Computed values

Compound, Case, Theory, Remark, ¹⁷O C_Q [MHz]
low-density amorphous InGaZnO4 (4.75 g/cm³), "O atom (bonded to 2 In and 1 Ga; 3.97 Å from the defect) at interstitial H (charge -1; as a hydroxyl; nearest metals Zn at 2.5 Å, In at 2.9 Å, Ga at 3.3 Å, Ga at 3.4 Å and Zn at 3.6 Å)", LAK on r2SCAN geometries, "such values missed their lab check; a learned potential made the glass; it may ionize in a larger cell; metals trap two of the electrons, and in HSE06 such forms are almost never as stable as charge +1", 4.42